1. yttrium rhodium silicide (Y2RhSi3) (space group Fmmm): r²SCAN ρ × λ (worst axis) 53.8 ×10⁻¹⁶ Ω m²
2. La5Si3P (space group P6_3/mcm): r²SCAN ρ × λ (worst axis) 794 ×10⁻¹⁶ Ω m²
3. strontium gold silicide (Sr2Au6Si3) (space group P-62m): r²SCAN ρ × λ (worst axis) 23.9 ×10⁻¹⁶ Ω m²
4. Hf5Zn4Al (space group P4/mmm): r²SCAN ρ × λ (worst axis) 53.1 ×10⁻¹⁶ Ω m²
5. Pd3Ag6Au2 intermetallic (space group P-1): r²SCAN ρ × λ (worst axis) 17.4 ×10⁻¹⁶ Ω m²
6. Gd2YIrAu2In3 (space group Amm2): r²SCAN ρ × λ (worst axis) 34.9 ×10⁻¹⁶ Ω m²
7. YRhAl4 intermetallic (space group Cmcm): r²SCAN ρ × λ (worst axis) 45.2 ×10⁻¹⁶ Ω m²
8. AgIn3Sn (space group Fmmm): r²SCAN ρ × λ (worst axis) 18.6 ×10⁻¹⁶ Ω m²
9. ZrNi2Al3 (space group P6/mmm): r²SCAN ρ × λ (worst axis) 13.9 ×10⁻¹⁶ Ω m²
10. Sc6PtCu2 intermetallic (space group Immm): r²SCAN ρ × λ (worst axis) 27.7 ×10⁻¹⁶ Ω m², transport spin polarization 11 %
11. Ag2F3 (space group R-3c): r²SCAN ρ × λ (worst axis) 37.1 ×10⁻¹⁶ Ω m², transport spin polarization -100 %
12. CaTiPt2 intermetallic (space group P4/mmm): r²SCAN ρ × λ (worst axis) 16.7 ×10⁻¹⁶ Ω m²
13. SrPd4Sn4 intermetallic (space group I4/m): r²SCAN ρ × λ (worst axis) 72.8 ×10⁻¹⁶ Ω m²
14. lanthanum tin bismuth telluride (La8SnBi3Te4) (space group R-3m): r²SCAN+rVV10 ρ × λ (worst axis) 26.9 ×10⁻¹⁶ Ω m²
15. Sr5Zn5Ga2 intermetallic (space group C2/m): r²SCAN ρ × λ (worst axis) 22.6 ×10⁻¹⁶ Ω m²
16. gadolinium nickel silicide (Gd3NiSi2) (space group Pnma): r²SCAN ρ × λ (worst axis) 133 ×10⁻¹⁶ Ω m², transport spin polarization 16 %
17. La2Ag4Zn3 intermetallic (space group Fmmm): r²SCAN ρ × λ (worst axis) 18.9 ×10⁻¹⁶ Ω m²
18. yttrium iridium silicide (YIrSi) (space group P4/nmm): r²SCAN ρ × λ (worst axis) 28.7 ×10⁻¹⁶ Ω m², transport spin polarization 39 %
19. Ba2Pt6GaGe (space group R-3m): r²SCAN ρ × λ (worst axis) 62.8 ×10⁻¹⁶ Ω m²
20. Ti3Pt2Zn intermetallic (space group Pmma): r²SCAN ρ × λ (worst axis) 40.3 ×10⁻¹⁶ Ω m²
21. Sn4SbTe5 (space group I4/m): r²SCAN+rVV10 ρ × λ (worst axis) 27.6 ×10⁻¹⁶ Ω m²
22. barium silver antimonide (BaAg6Sb2) (space group P4/mmm): r²SCAN ρ × λ (worst axis) 24.2 ×10⁻¹⁶ Ω m²
23. Cu6Zn5In intermetallic (space group Cmmm): r²SCAN ρ × λ (worst axis) 9.20 ×10⁻¹⁶ Ω m²
24. YCu6Au6 intermetallic (space group Immm): r²SCAN ρ × λ (worst axis) 16.8 ×10⁻¹⁶ Ω m²
25. Hf2Pd5Pt5 intermetallic (space group C2/m): r²SCAN ρ × λ (worst axis) 18.0 ×10⁻¹⁶ Ω m²
26. rhodium chromium silicide (Rh2CrSi) (space group I4/mmm): r²SCAN ρ × λ (worst axis) 30.0 ×10⁻¹⁶ Ω m²
27. strontium platinum copper germanide (SrPtCuGe2) (space group I-4m2): r²SCAN ρ × λ (worst axis) 13.2 ×10⁻¹⁶ Ω m²
28. NiCu3Al4 intermetallic (space group P4/mmm): r²SCAN ρ × λ (worst axis) 14.6 ×10⁻¹⁶ Ω m²
29. Mn2Au3Al3 (space group P63/mcm): r²SCAN ρ × λ (worst axis) 27.4 ×10⁻¹⁶ Ω m², transport spin polarization 24 %
30. ordered ZrCuSn0.5Si0.5As (space group P-4m2): r²SCAN ρ × λ (worst axis) 74.8 ×10⁻¹⁶ Ω m²
31. scandium iron copper carbide (Sc2FeCuC) (space group P4/mmm): r²SCAN ρ × λ (worst axis) 25.6 ×10⁻¹⁶ Ω m²
32. Ca2Pt4ZnAl3 (space group P-4m2): r²SCAN ρ × λ (worst axis) 24.2 ×10⁻¹⁶ Ω m²